Simulation summary

formula  symmetry  system  theory  calculated minimum direct energy gap [eV]
rhombohedral AsSb3Se3  R3m, no. 160  -2.4% uniaxial strain along [1-100]  PBE+D3  1.004